Computed values

With BEEF-vdW, we obtain for Cl₆Tc (P-31m) a net magnetization of 0.14 Bohr magnetons per atom.

Calculations on AuCuFe₂O₄ (P-6m2) (under biaxial strain of +2.4% in the (0001) plane) with HSE12 yield a net magnetization of 1.25 Bohr magnetons per atom.

Calculations on VO (I-4m2) with r2SCAN meta-GGA yield a net magnetization of 0.00 Bohr magnetons per atom.

Calculations on Fe3MnNi12 (P4/mmm) with r2SCAN meta-GGA yield a net magnetization of 1.35 Bohr magnetons per atom.

With optPBE-vdW, we obtain for Al₃Co₄Si (P4/mmm) a net magnetization of 0.16 Bohr magnetons per atom.

With vdW-DF-cx, we obtain for MnSn₆ (Cmcm) a net magnetization of 0.47 Bohr magnetons per atom.

Calculations on Cr₂N₄TaTi (Pmm2) (at a pressure of 4.5 GPa) with HSE06 hybrid DFT (remark: doubtful) yield a net magnetization of 0.45 Bohr magnetons per atom.

Calculations on TaCoIrNi (Pmmm) with HSE03 yield a net magnetization of 0.27 Bohr magnetons per atom.